First-principles data

Crystal & Space group & System & Theory & Remark & Result \\
\hline
wurtzite AlN with Mg on 12.5% of the cation sites and Hf on 12.5% of the cation sites, with the dopants filling adjacent basal planes in turn & - & stress-free, Al36Mg6Hf6N48 cell & r2SCAN & not checked against measurements & lattice constant a 3.181 angstrom; c 5.132 angstrom \\
the gas-phase reaction [GaH2F]2 → 2 GaH2F & - & - & a collision-limit estimate on ωB97M-V//PBE0-D3(BJ) & not checked against measurements & log₁₀ of the upper-bound high-pressure-limit rate coefficient in s⁻¹ at 200 °C 0.6; log₁₀ of the upper-bound high-pressure-limit rate coefficient in s⁻¹ at 300 °C 3.7; log₁₀ of the upper-bound high-pressure-limit rate coefficient in s⁻¹ at 400 °C 5.8 \\
aqueous [WO(C2H2O3)(OH)2(H2O)] & - & distorted octahedral, singlet, ligand bound by 1 alcohol O and 1 carboxyl O; ligand, in any protonation state: glycolate & ωB97M-V/SMD//B3LYP-D4 with no outer waters & - & W IAO atomic charge 2.12 e; intrinsic atomic orbital charge on the glycolate ligand -0.98 e; average intrinsic atomic orbital (IAO) charge per OH ligand -0.33 e; IAO charge on the oxo ligand -0.61 e; net charge of the inner-sphere water molecule in the intrinsic atomic orbital basis 0.14 e; partial charge on the most positive H atom from intrinsic atomic orbital analysis 0.437 e \\
SrPt2Cd4 & P42/mnm & r2SCAN structure & r2SCAN with spin–orbit coupling + Boltzmann transport with a constant relaxation time & the same calculation in r2SCAN missed its lab check on Hall coefficients for a constant mean free path; a component's sign depends on the scattering that is assumed & ordinary R$_{H}$ at 295 K (H ∥ a, low-field limit, negative if electron-like) 0.786 ×10⁻¹⁰ m³/C; R$_{H}$ (ordinary, B → 0, B ∥ c, T = 295 K, negative if electron-like) 1.72 ×10⁻¹⁰ m³/C; low-field ordinary Hall constant at 295 K, averaged over field directions (positive if hole-like) 1.10 ×10⁻¹⁰ m³/C \\
alpha-quartz silica & - & Sc$_\text{Si}$ defect, charge +1, spin 1, about C1 symmetry, nucleus: O with 1 Si at 1.67 Å and 1 Sc at 2.18 Å, 2.9 Å from the atom with the most spin & DD-PBE0 on HSE06 geometries & a lower, rearranged state exists & ¹⁷O Fermi contact term -31.1 MHz; axial component of the ¹⁷O hyperfine tensor, (A∥ − A$_{iso}$)/2 -67.6 MHz; eQV_zz/h at the ¹⁷O nucleus -15.1 MHz; atomic spin population (Voronoi partitioning) 0.905 electrons \\
hcp Ru(10-10) with an ordered adlayer of one H atom per primitive surface cell & - & cut with its top layer 0.78 Å above the next, primitive surface cell & r2SCAN + Boltzmann transport & this method missed its lab check; the layer's order was imposed; the layer has no moiré or disorder to scatter from & drift-momentum loss fraction 1 − p on electron scattering (specular = 0) 0.356; one surface's contribution to (ρ − ρ$_{0}$)d in a thick film, averaged over all current directions 2.41 μΩ cm nm; Δρ·d per surface, thick-film limit, I ∥ [1$\bar{2}$10] 2.68 μΩ cm nm; Δρ·d per surface, thick-film limit, I ∥ [0001] 2.14 μΩ cm nm \\
4H-silicon carbide & #186 & P$_\text{Si}$-N$_\text{i}$, 4H polytype, charge +1, spin 1/2, on the quasi-cubic site of Si, about C1 symmetry, nucleus: C with 1 N at 1.36 Å, 1 P at 1.73 Å and 1 Si at 1.82 Å, with the most spin & r2SCAN on HSE06 geometries & - & atomic spin population (Voronoi partitioning) 0.658 electrons \\
R3m phase of InGaZnO$_{4}$ with aluminum impurities occupying 6.25% of the gallium lattice sites (7.7×10²⁰ per cm³) & - & crystal with Ga and Zn in separate layers, periodic array of neutral dopants, at the undoped r2SCAN lattice, site symmetry 3m & r2SCAN & not checked against measurements & average first-shell distance around aluminum 1.866 angstrom; d$_{min}$(Al–NN) 1.839 angstrom; largest distance from Al to a nearest neighbor 1.914 angstrom; shift of Al away from its nominal lattice site 0.01 angstrom; average first-shell distance around the replaced atom in the undoped lattice 1.932 angstrom \\
gaseous SiH2(PMe3) & - & name: dihydrido(trimethylphosphine)silicon & CCSD(T)//ωB97X-D3(BJ) & not checked against measurements; the ion is at best metastable; a dipole-bound anion wouldn't show in this basis & adiabatic EA with the anion optimized to a complex of weakly interacting fragments -0.31 eV \\
aqueous equilibrium [TaO(OH)3(H2O)2] + HSO3⁻ + H⁺ ⇌ [Ta(SO3)(OH)3(H2O)] + 2 H2O & - & ligand, in any protonation state: sulfite & LC-ωPBE-D3(BJ)/SMD//B3LYP-D4 with no outer waters and a literature proton hydration energy & not checked against measurements, and ωB97M-V/SMD's mean absolute error on binding constants is 8.1 log units & common logarithm of the reaction equilibrium constant at 25 °C 11.9 \\
IrF$_{5}$* → IrF$_{4}$* + F* on Ir(111) & - & - & optB88-vdW//rev-vdW-DF2 & this method puts whole depositions too far uphill & reaction energy E$_{rxn}$, non-interacting separate adsorbates -0.36 eV \\
the gas-phase reaction AlCpCl2 → AlCl2 + Cp & - & - & CCSD(T)//PBE0-D3(BJ) & not checked against measurements & bond dissociation enthalpy (BDE) at 298 K 334.7 kJ/mol \\
Ba2NiSi3 & P-62m & r2SCAN structure & LAK + Boltzmann transport with a constant mean free path & the same calculation in r2SCAN missed its lab check; the mean Hall coefficient's sign depends on the scattering that is assumed; so anisotropic that a polycrystal's value can lie far from the mean & ordinary R$_{H}$ at 295 K (H ∥ a, low-field limit, negative if electron-like) -1.64 ×10⁻¹⁰ m³/C; R$_{H}$ (ordinary, B → 0, B ∥ c, T = 295 K, negative if electron-like) -11.9 ×10⁻¹⁰ m³/C; low-field ordinary Hall constant at 295 K, averaged over field directions (positive if hole-like) -5.06 ×10⁻¹⁰ m³/C \\
gas-phase protolysis Rh(acac)(cod) + N2H4 → Rh(NH2NH)(cod) + Hacac & - & Hacac: acetylacetone (enol), acac: acetylacetonate, cod: 1,5-cyclooctadiene & PBE0-D3(BJ)//ωB97X-D3(BJ) & the same calculation in ωB97M-V missed its lab check on activation energies; the saddle lies below the separated products & enthalpy of the singlet transition state relative to the separated reactants at 298 K 55.4 kJ/mol \\
gas-phase reaction CH3CH2CH2N(CH3)CH3 → CH3CH2CH2 + N(CH3)2 & - & - & a collision-limit estimate on ωB97M-V//PBE0-D3(BJ) with Lindemann falloff & not checked against measurements & log₁₀ k$_{ub}$ (s⁻¹), upper bound at T = 300 °C and p(N$_{2}$) = 100 Pa -9.0 \\
(10$\bar{1}$0)-cut slab of B4 (wurtzite, P63mc) GaN with 6 cationic layers and vacuum on both sides & - & (2×1) surface cell of 33 Å², 3 HF adsorbed per side & r2SCAN+rVV10 & not checked against measurements; some molecules are loosely bound and turn easily; sensitive to the arrangement of H; the k-mesh can miss a band edge & energy from the valence band maximum to the vacuum level (average of both surfaces) 8.22 eV; EA (average of both surfaces) 5.58 eV; calculated VBM–CBM gap (counting any surface states) 2.6 eV \\